Ca2Au4Ga3Sn (space group P-4m2), neutral Sn-on-Ga antisite (4-fold site), 30-atom cell
functional: DFT (r2SCAN)
mean outward shift of the defect site's first shell of neighbours: 0.177 Å
largest shift of a host atom: 0.199 Å

SnSi7C2 (space group Cm), neutral Si vacancy (site 6 of 7), 30-atom cell
functional: DFT (r2SCAN)
mean outward shift of the defect site's first shell of neighbours: -0.228 Å
largest shift of a host atom: 0.528 Å